First-principles data

According to DFT (PBEsol), the (101) surface of Zr-Cu-Ga compound Zr4CuGa in P4/mcc (t_film = 6.1 Å) has a work function of 3.67 eV. According to DFT (PBEsol), the (100) surface of Ta-W-Mo compound TaW2Mo8 in C2/m (t_film = 11.2 Å) has a work function of 4.08 eV. According to DFT (PBEsol), the (110) surface of Mg4ZnIn5 in P4/mmm (4.5 Å film) has a work function of 3.96 eV. At the DFT (r2SCAN) level, the (11-20) surface of Sc-Ni-Cu-Ga compound Sc4NiCu2Ga in R-3m (t_film = 11.4 Å) shows a work function of 3.64 eV. At the DFT (r2SCAN) level, a (001)-oriented film of Ge3 Te4 (~12 Å thick, outermost Te replaced by Se) shows a work function of 5.22 eV. At the DFT (PBEsol) level, the (110) surface of Nb-W-Mn compound Nb5WMn4 in P4/mmm (t_film = 6.5 Å) shows a work function of 4.61 eV. According to r2SCAN+rVV10, the (110) surface of Sc-Pd-Ni compound Sc5PdNi4 in P4/mmm (t_film = 8.9 Å) has a work function of 3.61 eV. According to hybrid DFT (HSE06), the (0001) surface of Cu3In2 in P-3m1 (5.4 Å film) has a work function of 4.14 eV. According to MGGAC, the (11-20) surface of Rh-Pd-In compound RhPd2In6 in P-3m1 (t_film = 8.9 Å) has a work function of 4.36 eV. According to DFT (r2SCAN), the (311) surface of L12 FePd3 in Pm-3m (t_film = 4.6 Å) has a work function of 4.71 eV. At the DFT (r2SCAN) level, the (110) surface of Rh-Cu compound Rh3Cu7 in C2/m (t_film = 14.1 Å) shows a work function of 4.71 eV. According to BLYP, the (101) surface of Co-Ni compound CoNi5 in P4/mmm (t_film = 11.9 Å) has a work function of 4.41 eV. According to DFT (PBEsol), the (001) surface of Cu-Sn compound Cu8Sn in I4/mmm (t_film = 7.4 Å) (remark: doubtful: the k-mesh, or the interpolation on it, may be too coarse) has a work function of 4.60 eV. According to r2SCAN+D3(BJ)-ATM, a free-standing 2D crystal of Re1 S3 Se3 W2 in Cm (thickness 1 layer) (remark: doubtful) has a work function of 3.70 eV. At the DFT (PBEsol) level, the (100) surface of LaAu2GaSn in P4/nmm (9.1 Å film) shows a work function of 4.11 eV. According to hybrid DFT (HSE06), a (101)-oriented film of Mg-Hf-Zn compound Mg2HfZn3 (approx. thickness: 12 Å, orientation: {310} (parent cubic basis), substitution: Li for outermost Mg) has a work function of 3.65 eV. According to vdW-DF3-opt2, the (10-11) surface of Y-Ru-Ag compound Y4Ru2Ag in R-3m (t_film = 8.2 Å) has a work function of 2.77 eV. At the DFT (PBEsol) level, the (110) surface of V3Mo in Cmcm (14.6 Å film) shows a work function of 4.15 eV. At the DFT-LDA level, the (110) surface of Mg-Ni-Ag compound Mg2NiAg in P4/mmm (t_film = 6.5 Å) shows a work function of 4.15 eV. At the DFT (r2SCAN) level, the (10-10) surface of BaTaSe3 in P63/mmc (6.1 Å film) shows a work function of 2.99 eV. According to DFT (r2SCAN), the (100) surface of Pd-Au-Ag compound Pd2Au5Ag2 in C2/m (t_film = 8.5 Å) (remark: doubtful) has a work function of 4.82 eV. At the hybrid DFT (HSE06) level, the (11-20) surface of hafnium indium gallium nitride Hf4InGaN2 in P-6m2 (t_film = 8.0 Å) shows a work function of 3.35 eV. At the DFT (r2SCAN) level, the (001) surface of Ti-Pt compound Ti2Pt3 in Cmcm (t_film = 9.2 Å) shows a work function of 4.55 eV. At the hybrid DFT (HSE06) level, the (0001) surface of Pd-Au-Zn compound PdAu2Zn2 in R-3m (t_film = 9.5 Å) (remark: doubtful) shows a work function of 4.44 eV. According to DFT (r2SCAN), the (001) surface of Ag2ZnF5 in Cmcm (15.9 Å film) has a work function of 7.02 eV. At the BEEF-vdW level, the (100) surface of Ba-Mg compound Ba8Mg in I4/mmm (t_film = 14.2 Å) shows a work function of 2.54 eV. At the DFT-LDA level, the (001) surface of niobium ruthenium phosphide NbRuP in Pnma (t_film = 3.6 Å) shows a work function of 4.17 eV. According to DFT (r2SCAN), the (100) surface of Sc2Si3 in Fdd2 (4.5 Å film) has a work function of 3.33 eV. At the HSE12 level, the (110) surface of Mg4In3Ga in P4/mmm (11.3 Å film) shows a work function of 4.01 eV. According to DFT (r2SCAN), the (100) surface of palladium tin germanide Pd7SnGe2 in I4/mmm (t_film = 8.0 Å) has a work function of 4.56 eV. At the DFT (PBEsol) level, the (010) surface of Ba-Ag-Sn compound Ba3Ag4Sn2 in C2/m (t_film = 9.6 Å) shows a work function of 3.28 eV. At the hybrid DFT (HSE06) level, the (10-10) surface of Y3Au5 in P-62m (6.3 Å film) shows a work function of 3.52 eV.